Calculated properties

We ran DD-r²SCANH on Mg5Ni3O8 in R-3m and found that its calculated widest band gap in the vicinity of the Fermi level is 6.014 eV, its calculated energy of the lowest unoccupied state relative to the highest occupied state is 6.014 eV and its maximum atom-resolved spin moment is 1.729 μ_B.
We ran HSE06 on the Vac_Si× defect in GaPd2SiSr in P4/nmm (cell size N_atoms = 40) and found that its N(E) within ~0.4 eV of E_F is 0.427 states/eV per atom.
When a (1 0 0)-oriented surface of O4PtSn in Cmmm (13.1 Å thin film) is calculated with rSCAN (remark: doubtful: it includes the strain energy of another functional's geometry), the surface energy σ is 1.71 J/m^2.
When Ru substituting for Ti in karrooite (MgTi2O5) in Cmcm (1 in 12) is calculated with r²SCAN+D3(BJ) (remark: doubtful), the calculated widest band gap in the vicinity of the Fermi level is 0.937 eV. Experimentally, undoped MgTi2O5 (Cmcm) has a band gap of 3.6 eV (298 K).
We ran PBEsol on the (100) surface of ScNb2Si2 in P4/mbm (13.7 Å film) and found that its workfunction is 3.95 eV.
When a (0001)-oriented surface of IrPt3Sb8 in R-3 (7.5 Å thin film) is calculated with MS-B86bl, the N(E) within ~0.2 eV of E_F is 0.560 states/eV per atom.
We ran HSEsol on SnBr2 in P-3m1 and found that its calculated E_g is 2.49 eV. Experimentally, SnBr2 (Pnma) has a band gap of 3.4 eV.
We ran HSE06 on the Sb_Sn defect in Ni10Sn3 in P63/m (1 in every 6 substituted) and found that its substitution energy is -0.18 eV.
We ran HSE06 on a (0 1 0)-oriented surface of ordered In0.6Al0.4P0.6Sb0.4 in Cm (4.2 Å thin film) and found that its mean nearest-neighbour distance is 2.445 Å, its height difference between the highest and lowest nuclei in the film is 3.581 Å and its minimum atomic pair distance r_min is 2.290 Å.
When the Li_Au defect in AuInPtY in F-43m (1 in every 8 substituted) is calculated with PET-OMat-S (machine-learned potential), the substitution energy is 0.02 eV.
We ran PBEsol on a neutral Zn vacancy (site 1 of 3) in Hg2Zn5Te7 in I-4m2 (28-atom cell, from the pure elements) and found that its formation energy is 2.10 eV.
When the Vac_O× defect (site 7 of 8) in Fe2MgO8P2 in P1 (cell size N_atoms = 26) is calculated with PBEsol, the net spin magnetisation per cell is 16 μ_B and the maximum atom-resolved spin moment is 3.331 μ_B.
When 1T-Te2Ti in P-3m1 is calculated with LDA, the N(E) within ~0.4 eV of E_F is 0.564 states/eV per atom.
When the N_C defect (site 6 of 7) in C7Hf2Nb2Ta3 in I4mm (14.3% N-doped) is calculated with PBEsol, the N(E) within ~0.4 eV of E_F is 0.304 states/eV per atom.
We ran PBEsol on Cs2HPbSb in P21/m and found that its Voigt–Reuss–Hill shear modulus is 5.72 GPa, its Young's modulus (Voigt–Reuss–Hill average) is 15.15 GPa, its Poisson's ratio (Hill) is 0.325, its polycrystalline longitudinal sound velocity is 2.066 km s⁻¹ and its aggregate shear-wave velocity V_S is 1.052 km s⁻¹.
When the Li_Nb× defect in Li5NbO5 in C2/c (cell size N_atoms = 44) is calculated with DD-RSH-CAM, the calculated energy of the lowest unoccupied state relative to the highest occupied state is 3.947 eV, the net spin magnetisation per cell is 4 μ_B and the maximum atom-resolved spin moment is 0.796 μ_B.
When the Hg_Ga defect (14-fold site) in Ga4Ir3Pt in P4/mmm (1 in every 16 substituted) is calculated with r2SCAN, the a-axis length is 2.914 Å, the c-axis lattice parameter is 13.52 Å, the average distance from the dopant site to its 14 nearest neighbors is 2.879 Å and the change in cell volume per atom is 1.545 %.
When Co7Rh5 in P3m1 is calculated with PBEsol, the N(E) within ~0.4 eV of E_F is 1.218 states/eV per atom, the degree of spin polarisation around E_F is -10.50 %, the Voigt–Reuss–Hill shear modulus is 120.2 GPa, the Young's modulus (Voigt–Reuss–Hill average) is 310.2 GPa, the elastic stiffness coefficient c11 is 432.2 GPa and the elastic stiffness coefficient c12 is 180.0 GPa.
When As2InK2Li in Cmce is calculated with r2SCAN, the ΔE_f is -0.73 eV per atom.
We ran PET-MAD-S 1.6 (machine-learned potential) on the N_S defect in S2Sc4Zn in P21/m (1 in every 8 substituted) and found that its substitution energy is 0.37 eV.
We ran WC on the (001) surface of Zr2Ti2C3 in C2/m (10.5 Å film) and found that its N(E) within ~0.2 eV of E_F is 0.691 states/eV per atom.
We ran PET-OMAD-S (machine-learned potential) on Cu6SeTe2Y6 in P-62m and found that its ΔE_f is -0.75 eV per atom.
When a (1 0 0)-oriented surface of Pd5Sn in Cmmm (8.0 Å thin film) is calculated with HSE06, the calculated E_g is 0.00 eV.
When the Cu_Co defect in Al2CoNi2Pt in P4mm (1 in every 4 substituted) is calculated with r2SCAN, the substitution energy is -0.03 eV.